Calculated properties

With r2SCAN molecular dynamics, we obtain for a recoiling O atom in InGaZnO4 (layered, Ga/Zn-ordered structure, axes b < a < c, bonded to 3 In and 1 Zn, 182-atom cell at 0 K, kicked along [-0.12 -1 0.98], 48° from pointing at a bonded neighbour, on a line that passes 0.6 Å from the Ga atom 4.5 Å ahead) a largest single-atom E_kin excluding the struck atom, following a recoil of 11.9 eV of 1.6 eV, a largest single-atom E_kin excluding the struck atom, following a recoil of 14.3 eV of 1.8 eV and a largest single-atom E_kin excluding the struck atom, following a recoil of 17.2 eV of 1.8 eV.
With r2SCAN molecular dynamics, we obtain for a recoiling S atom in WS2 (2H polytype, bonded to 3 W, 150-atom cell at 0 K, at r2SCAN+rVV10's lattice, kicked about 3° off [0001], 47° from pointing at a bonded neighbour, on a line that passes 0.2 Å from the S atom 3.1 Å ahead) a largest single-atom E_kin excluding the struck atom, following a recoil of 6.91 eV of 0.7 eV, a largest single-atom E_kin excluding the struck atom, following a recoil of 11.9 eV of 1.8 eV, a largest single-atom E_kin excluding the struck atom, following a recoil of 20.6 eV of 5.4 eV, a largest single-atom E_kin excluding the struck atom, following a recoil of 24.8 eV of 6.6 eV, a largest single-atom E_kin excluding the struck atom, following a recoil of 29.7 eV of 12.1 eV and a largest single-atom E_kin excluding the struck atom, following a recoil of 32.6 eV of 15.4 eV.
With r2SCAN molecular dynamics, we obtain for the O recoil in Si2N2O (sinoite structure, axes c < b < a, bonded to 2 Si, 200-atom cell at 0 K, kicked about 3° off [001], 79° from pointing at a bonded neighbour, on a line that passes 0.2 Å from the O atom 4.8 Å ahead) a largest single-atom E_kin excluding the struck atom, following a recoil of 11.9 eV of 1.2 eV, a largest single-atom E_kin excluding the struck atom, following a recoil of 14.3 eV of 1.3 eV and a largest single-atom E_kin excluding the struck atom, following a recoil of 15.7 eV of 0.8 eV.
With r2SCAN molecular dynamics, we obtain for a recoiling Te atom in Sb2Te3 (tetradymite structure, bonded to 6 Sb, 140-atom cell at 0 K, at r2SCAN+rVV10's lattice, kicked along [0.07 -1 0.93 0.13], 47° from pointing at a bonded neighbour, on a line that passes 1.9 Å from the Te atom 4.0 Å ahead) a largest single-atom E_kin excluding the struck atom, following a recoil of 6.91 eV of 0.6 eV, a largest single-atom E_kin excluding the struck atom, following a recoil of 8.29 eV of 0.7 eV, a largest single-atom E_kin excluding the struck atom, following a recoil of 9.95 eV of 0.8 eV, a largest single-atom E_kin excluding the struck atom, following a recoil of 11.9 eV of 1.1 eV, a largest single-atom E_kin excluding the struck atom, following a recoil of 13.1 eV of 1.8 eV and a largest single-atom E_kin excluding the struck atom, following a recoil of 14.3 eV of 2.7 eV.